Computed values

1. ZrGaSi2 (Cmcm): r2SCAN meta-GGA theoretical density 5.15 g/cm3, energy above the lowest-energy combination of other phases 84 meV per atom, cohesive energy 4.89 eV atom⁻¹, Fermi-level density of states 0.25 per eV per atom